Calculated properties

transition-state theory on optB88-vdW//r2SCAN+rVV10 gives the reaction BuNH2 → C4H10N* + H* (by C-H scission; BuNH2 = butylamine) on clean Ru(0001) (1.01 nm² supercell, gas pressure 10 Pa) (remark: r2SCAN+rVV10 missed its lab check on sticking probabilities) a kB T² d ln k/dT for the reaction from the adsorbed state at 250 °C of 0.59 eV, a decadic logarithm of the rate coefficient in s⁻¹ for reaction out of the adsorbed state at 250 °C of 7.1, a base-10 logarithm of the reverse rate coefficient in s⁻¹ at 250 °C of 6.6 and a log10 γ (γ = reaction probability per collision) at 250 °C of 0.0.

transition-state theory on HSE06-D3(BJ)//r2SCAN+rVV10 predicts that the reaction OH* + tBuCOOH → O2CtBu* + H2O (tBuCOOH = pivalic acid) on methylated amorphous SiO2 (a model of SiOCH), with 2.8 Si-CH3 and 1.4 OH per nm² (1.45 nm² cell, gas at 10 Pa) (remark: r2SCAN+rVV10 missed its lab check on sticking probabilities; one patch of a glass that a learned potential made; the slab may have a lower form) has a kB T² d ln k/dT for the reaction from the adsorbed state at 250 °C of 1.06 eV, a decadic logarithm of the rate coefficient in s⁻¹ for reaction out of the adsorbed state at 250 °C of 1.8, a base-10 logarithm of the reverse rate coefficient in s⁻¹ at 250 °C of 7.2 and a log10 γ (γ = reaction probability per collision) at 250 °C of -7.9.

transition-state theory on optB88-vdW//r2SCAN+rVV10 predicts that the reaction O-H* + SiMe3Cl → O-SiMe3* + HCl (SiMe3Cl = chlorotrimethylsilane) on a-Al2O3 (7.2 OH/nm²) (1.11 nm² supercell, gas pressure 10 Pa) (remark: r2SCAN+rVV10 missed its lab check on sticking probabilities; a lower path may exist; one patch of a glass that a learned potential made; other bonds change too; the slab has a lower form) has a kB T² d ln k/dT for the reaction from the adsorbed state at 250 °C of 0.52 eV, a decadic logarithm of the rate coefficient in s⁻¹ for reaction out of the adsorbed state at 250 °C of 5.9, a base-10 logarithm of the reverse rate coefficient in s⁻¹ at 250 °C of 6.1 and a log10 γ (γ = reaction probability per collision) at 250 °C of -3.4.

transition-state theory on optB88-vdW//r2SCAN+rVV10 gives the reaction HfCp(NMe2)3 → C11H22HfN3* + H* (by C-H scission; HfCp(NMe2)3 = (cyclopentadienyl)tris(dimethylamido)hafnium) at a full inhibitor layer of isopropanol (bound by iPrOH → C3H7O* + ½ H2; 4.0 per nm²), less one molecule per cell, on clean W(110) (1.48 nm² supercell, gas pressure 10 Pa) (remark: not checked against measurements; an unconfirmed saddle; with estimated vibrations) a kB T² d ln k/dT for the reaction from the adsorbed state at 250 °C of 0.98 eV, a decadic logarithm of the rate coefficient in s⁻¹ for reaction out of the adsorbed state at 250 °C of -1.2 and a log10 γ (γ = reaction probability per collision) at 250 °C of -12.5.